According to vdW-DF, Cs2SnHgBr6 (R-3) (+1.2% biaxial strain in the (0001) plane) has a cell volume per atom of 39 Å^3/atom.
According to BLYP, HfNbSn (I4/mmm) has a cell volume per atom of 22 Å^3/atom.
At the DFT (PBEsol) level, TiAgNaRb2Se4 (#21) shows a cell volume per atom of 30 Å^3/atom.
At the DFT (r2SCAN) level, Nb2Zr2CN (#156) shows a cell volume per atom of 15 Å^3/atom.
According to hybrid DFT (HSE06), Pb2GeSiO8 (#12) has a cell volume per atom of 11 Å^3/atom.
According to DFT (PBEsol), InFe8 (#139) has a cell volume per atom of 12 Å^3/atom.
At the PET-MAD-S 1.6 (machine-learned potential) level, InV2 (#139) (-3% biaxial strain in the (001) plane) shows a cell volume per atom of 15 Å^3/atom.
According to PET-OMAD-S (machine-learned potential), AuSr2P (#166) has a cell volume per atom of 30 Å^3/atom.